Computed values

With ωB97X-D3(BJ), we obtain for the transition structure for forming MoO2F and SiCl3F from MoO2F2 and SiCl3 by gas-phase abstraction (via the spin-doublet route) a Mo-F distance (breaking bond) of 1.97 Å, a Mo-F Mayer bond order (breaking bond) of 0.53, a Si-F distance (forming bond) of 2.22 Å and a Si-F Mayer bond order (forming bond) of 0.28.